DFT results

Formula & Symmetry & Theory & Result & experiment \\
\hline
orthorhombic HfO2 & No. 61 & r²SCAN & D_calc 8.93 g/cm3; formation energy with respect to competing phases 44 meV/atom; cohesion energy 7.77 eV per atom & HfO2 (phase not stated): cohesive energy = 7.98 eV per atom (atomization enthalpy at 298 K, from measured heats, thermochemical cycle); HfO2 (tetragonal, P42/nmc): density = 10 g/cm³ \\
SrO & P63/mmc & r²SCAN & D_calc 5.02 g/cm3; formation energy with respect to competing phases 25 meV/atom; cohesion energy 5.27 eV per atom & SrO (Fm-3m): cohesive energy = 240.9 kcal/mol (experimental atomization energy per formula unit); SrO (rock salt, Fm-3m): density = 4.99 g/cm³ (300 K, X-ray density) \\
triclinic La2Si2O7 & No. 2 & r²SCAN & D_calc 4.91 g/cm3; cohesion energy 6.80 eV per atom & La2Si2O7 (type G (pseudo-orthorhombic, P21/n), P21/c): density = 4.71 g/cm³ (powder, X-ray density) \\
tetragonal Cs2Ba25Ti2O28 & No. 107 & r2SCAN+rVV10 & D_calc 5.67 g/cm3; formation energy with respect to competing phases 27 meV/atom; cohesion energy 5.36 eV per atom; N(E_F) 0.08 per eV per atom & - \\
monoclinic Al7O10 & No. 12 & r²SCAN & D_calc 3.30 g/cm3; formation energy with respect to competing phases 46 meV/atom; cohesion energy 6.35 eV per atom & - \\
austenitic Ni2MnGa & - & GGA-PBEsol & D_calc 8.63 g/cm3; N(E_F) 0.64 per eV per atom & density = 8.13 g/cm³ (L21, 293 K, X-ray density from cell 5.827 A, X-ray diffraction) \\
chalcopyrite ZnGeAs2 & - & r2SCAN+rVV10 & D_calc 5.37 g/cm3; formation energy with respect to competing phases -65 meV/atom; cohesion energy 3.18 eV per atom & density = 5.32 g/cm³ (chalcopyrite) \\
monoclinic PtRh2S4 & No. 12 & r2SCAN+rVV10 & D_calc 7.69 g/cm3; formation energy with respect to competing phases 113 meV/atom; cohesion energy 4.79 eV per atom; N(E_F) 0.28 per eV per atom & - \\
K3Na3AlO4F & P63mc & r²SCAN & D_calc 2.73 g/cm3; cohesion energy 3.82 eV per atom & - \\
KSiON & P212121 & r²SCAN & D_calc 3.00 g/cm3; formation energy with respect to competing phases 62 meV/atom; cohesion energy 5.10 eV per atom & - \\
monoclinic LiMgZnBeScSe5 & No. 7 & r²SCAN & D_calc 4.42 g/cm3; cohesion energy 3.86 eV per atom & - \\
ScF2 & P21/c & r²SCAN & D_calc 3.34 g/cm3; formation energy with respect to competing phases 241 meV/atom; cohesion energy 5.47 eV per atom & - \\
tetragonal GaSbO4 & No. 109 & r²SCAN & D_calc 6.58 g/cm3; formation energy with respect to competing phases -102 meV/atom; cohesion energy 4.59 eV per atom & GaSbO4 (rutile, P42/mnm): density = 6.54 g/cm³ \\
Hf5Tl2B8 & P-6m2 & r²SCAN & D_calc 12.06 g/cm3; formation energy with respect to competing phases 21 meV/atom; cohesion energy 6.54 eV per atom; N(E_F) 0.18 per eV per atom & - \\
NaBiTe2 & Fd-3m & r2SCAN+rVV10 & D_calc 6.30 g/cm3; formation energy with respect to competing phases -60 meV/atom; cohesion energy 2.81 eV per atom & - \\
tetragonal LiMgGaTe3 & No. 122 & r2SCAN+rVV10 & D_calc 4.35 g/cm3; formation energy with respect to competing phases 12 meV/atom; cohesion energy 3.14 eV per atom & - \\
orthorhombic GeTe & No. 29 & r2SCAN+D4 & D_calc 5.61 g/cm3; formation energy with respect to competing phases 58 meV/atom & GeTe (rhombohedral, low-temperature, R3m): density = 6.2 g/cm³ (experimental density) \\
cubic Na2LiSb & No. 216 & r2SCAN+rVV10 & D_calc 3.20 g/cm3; formation energy with respect to competing phases 34 meV/atom; cohesion energy 2.26 eV per atom & - \\
monoclinic Li2LuBiTe4 & No. 10 & r2SCAN+rVV10 & D_calc 6.63 g/cm3; formation energy with respect to competing phases 15 meV/atom; cohesion energy 3.57 eV per atom & - \\
triclinic Hf6SnO13 & No. 2 & r²SCAN & D_calc 9.51 g/cm3; formation energy with respect to competing phases 53 meV/atom; cohesion energy 7.43 eV per atom & - \\
orthorhombic Na4PtOS2 & No. 55 & r²SCAN & D_calc 4.31 g/cm3; formation energy with respect to competing phases 102 meV/atom; cohesion energy 3.51 eV per atom & - \\
monoclinic PbTi2O6 & No. 12 & r2SCAN+rVV10 & D_calc 6.16 g/cm3; formation energy with respect to competing phases 20 meV/atom; cohesion energy 5.91 eV per atom & - \\
SrAgAsS3 & P213 & r²SCAN & D_calc 3.55 g/cm3; formation energy with respect to competing phases -9 meV/atom; cohesion energy 3.69 eV per atom & - \\
monoclinic B3AsP2 & No. 9 & r2SCAN+rVV10 & D_calc 3.83 g/cm3; formation energy with respect to competing phases 9 meV/atom; cohesion energy 5.21 eV per atom & - \\